Li2TeCl6 (P-31c) | DFT-r2SCAN (remark: doubtful: it includes the strain energy of another functional's geometry) | total energy with respect to the P-31m configuration with 67% unlike-atom pairs: -0.591 meV per atom
Hf₂NbTe₆ (P-31m, No. 162), P-31m-ordered, unlike-pair fraction 33% | HSE06+D3(BJ) (remark: doubtful: it includes the strain energy of another functional's geometry) | total energy with respect to the P-31m configuration with 67% unlike-atom pairs: -7.009 meV per atom
ZrSn₂S₆ (P-31c, No. 163) | r²SCAN50 (remark: doubtful: it includes the strain energy of another functional's geometry) | total energy with respect to the P-31m configuration with 67% unlike-atom pairs: -1.358 meV per atom
TiSn₂O₆ (P-31c, No. 163) | MN15 (remark: doubtful: it includes the strain energy of another functional's geometry) | total energy with respect to the P-31m configuration with 67% unlike-atom pairs: -58.82 meV per atom
Zr₂TiS₆ (P-31c, No. 163) | DFT (LDA) (remark: doubtful: it includes the strain energy of another functional's geometry) | total energy with respect to the P-31m configuration with 67% unlike-atom pairs: -0.066 meV per atom
HfZr₂Se₆ (P-31m, No. 162), P-31m-ordered, unlike-pair fraction 33% | SG4 (remark: doubtful: it includes the strain energy of another functional's geometry) | total energy with respect to the P-31m configuration with 67% unlike-atom pairs: -0.014 meV per atom